DFT results

When Y3PSb2 (C2/m) is calculated with r²SCAN, the lattice parameter a is 7.346 Å, the b-axis length is 4.244 Å, the cell length c is 10.54 Å, the volumetric mass density is 5.468 g cm⁻³, the ⟨dNN⟩ is 2.984 Å and the average distance d_avg from Sb to the 6 nearest atoms is 3.075 Å.
When ScYLa2 (Cm) is calculated with PBEsol, the lattice parameter a is 6.096 Å, the b-axis length is 3.520 Å and the cell length c is 11.52 Å.
When In substituting for Mg in MgY4AuZn2 (R-3m) (1 in 4) is calculated with r²SCAN, the lattice parameter a is 5.130 Å, the cell length c is 25.08 Å, the average distance from the dopant site to its 14 nearest neighbors is 3.354 Å and the change in average atomic volume is -0.022 %.
When silicon on the nitrogen site (Si_N) in In6NP5 (P3m1) (1 in every 4 substituted) is calculated with r²SCAN, the lattice parameter a is 4.113 Å, the cell length c is 20.07 Å, the average distance from the dopant site to its 4 nearest neighbors is 2.641 Å and the change in average atomic volume is 2.069 %.
We ran r²SCAN on gold on the gallium site (Au_Ga) in wurtzite gallium nitride (P63mc) (with 5.56% gold) and found that its lattice parameter a is 3.206 Å, its cell length c is 5.211 Å, its average distance from the dopant site to its 4 nearest neighbors is 2.174 Å and its change in average atomic volume is 1.958 %.
When Li substituting for Mg (next to 2 Ir, 5 La, 4 Mg and 1 Rh) in Mg4La2IrRh (Amm2) (1 in 12) is calculated with r²SCAN, the lattice parameter a is 8.422 Å, the b-axis length is 4.242 Å, the cell length c is 10.24 Å, the average distance from the dopant site to its 12 nearest neighbors is 3.186 Å and the change in average atomic volume is -0.369 %.
When SnSi13 (I-4m2) is calculated with r²SCAN, the lattice parameter a is 3.898 Å and the cell length c is 38.72 Å.
When magnesium on the antimony site (Mg_Sb) in TlK2SbCl6 (R3) (1 in every 4 substituted) is calculated with PBEsol, the lattice parameter a is 7.521 Å, the cell length c is 19.23 Å, the average distance from the dopant site to its 6 nearest neighbors is 2.518 Å and the change in average atomic volume is -4.223 %.
We ran r²SCAN on Ru3Sr2O8 (C2/m) and found that its lattice parameter a is 11.68 Å, its b-axis length is 6.354 Å and its cell length c is 5.162 Å.
We ran PBEsol on RbAmO2F2 (R-3m) and found that its lattice parameter a is 4.230 Å, its cell length c is 19.78 Å, its volumetric mass density is 6.474 g cm⁻³, its ⟨dNN⟩ is 2.208 Å and its shortest interatomic distance d_min is 1.829 Å.
When RhFeSrAs2 (I-4m2) is calculated with r²SCAN, the lattice parameter a is 3.992 Å and the cell length c is 12.00 Å.
When Nb4Zr8Hf4CN15 (Cm) is calculated with r²SCAN, the lattice parameter a is 12.82 Å, the b-axis length is 6.419 Å and the cell length c is 9.068 Å.
When silicon on the aluminum site (Si_Al) (4-fold site) in Al5InCaBa4 (P-6m2) (1 in every 20 substituted) is calculated with r²SCAN, the lattice parameter a is 6.034 Å, the cell length c is 10.91 Å, the average distance from the dopant site to its 4 nearest neighbors is 2.616 Å and the change in average atomic volume is -0.004 %.
When Ag5Au4Pd (P4/mmm) is calculated with r²SCAN, the lattice parameter a is 2.877 Å and the cell length c is 20.65 Å.
We ran r2SCAN+D3(BJ) on arsenic on the selenium site (As_Se) (site 5 of 5) in ZrSSe (P3m1) (1 in every 15 substituted) and found that its lattice parameter a is 3.723 Å, its cell length c is 29.92 Å, its average distance from the dopant site to its 3 nearest neighbors is 2.658 Å and its change in average atomic volume is -0.705 %.
We ran r²SCAN on niobium on the titanium site (Nb_Ti) (site 2 of 2) in GaTi3O (Cmcm) (1 in every 18 substituted) and found that its lattice parameter a is 3.102 Å, its b-axis length is 10.58 Å, its cell length c is 8.217 Å, its average distance from the dopant site to its 2 nearest neighbors is 2.226 Å and its change in average atomic volume is 0.406 %.
We ran PBEsol on Ga2Cu4Au5 (C2/m) and found that its lattice parameter a is 8.766 Å, its b-axis length is 3.859 Å, its cell length c is 9.805 Å, its volumetric mass density is 14.16 g cm⁻³, its ⟨dNN⟩ is 2.631 Å and its conventional unit-cell parameter β is 102.9 °.
We ran r²SCAN on oxygen on the nitrogen site (O_N) (site 2 of 8) in ordered In0.25Al0.75N (Pm) (1 in every 16 substituted) and found that its lattice parameter a is 7.542 Å, its b-axis length is 3.185 Å, its cell length c is 7.756 Å, its average distance from the dopant site to its 4 nearest neighbors is 2.061 Å and its change in average atomic volume is 0.638 %.
We ran r²SCAN on P substituting for S (site 3 of 8) in Mg2HgZn5S8 (P3m1) (1 in 24) and found that its lattice parameter a is 3.884 Å, its cell length c is 25.82 Å, its average distance from the dopant site to its 4 nearest neighbors is 2.372 Å and its change in average atomic volume is 0.107 %.
We ran r2SCAN+rVV10 on SrGe2P2 (R-3m) and found that its lattice parameter a is 3.878 Å and its cell length c is 25.15 Å.
When ordered ZrBr1.5Cl1.5 (P-62m) is calculated with r2SCAN+D3(BJ), the lattice parameter a is 6.613 Å and the cell length c is 6.172 Å.
When nitrogen on the oxygen site (N_O) (site 3 of 3) in RuBaO4F (C2/m) (1 in every 16 substituted) is calculated with PBEsol, the lattice parameter a is 10.46 Å, the b-axis length is 8.273 Å, the cell length c is 7.400 Å, the average nearest-neighbor distance at the doped site is 1.661 Å and the change in average atomic volume is -0.110 %.
We ran r²SCAN on La2IrPd3Ga4 (P-4m2) and found that its lattice parameter a is 4.349 Å and its cell length c is 10.23 Å.
When germanium on the carbon site (Ge_C) in antiperovskite AlTi3C (1 in every 8 substituted) is calculated with r²SCAN, the lattice parameter a is 4.227 Å, the average distance from the dopant site to its 6 nearest neighbors is 2.284 Å and the change in average atomic volume is 4.406 %.